compound, space group, functional, result
KAgTe, P4/nmm, PET-OMAD-S (machine-learned potential), enthalpy of formation -0.59 eV per atom
SnGeO4, P2/c, r2SCAN, cell volume per atom 10.4 Å³ per atom